Calculated properties

1. ordered Ga0.375Al0.625P (No. 38): HSE calculated widest gap in the density of states around E_F 2.259 eV, calculated HOMO-LUMO gap 2.259 eV
2. Zn6SeTe5 (Pmm2), Cd substituting for Zn (site 1 of 4), 1 in 12: DD-RSH-CAM calculated widest gap in the density of states around E_F 2.249 eV, calculated HOMO-LUMO gap 2.249 eV